r2SCAN predicts that D03 trimanganese silicide has a formation energy from the elements of -0.20 eV atom⁻¹. In experiments on it, the formation enthalpy is -136.8 kJ/mol.
vdW-DF2 predicts that full-Heusler Mn<sub>2</sub>VAl has a formation energy from the elements of -0.34 eV atom⁻¹.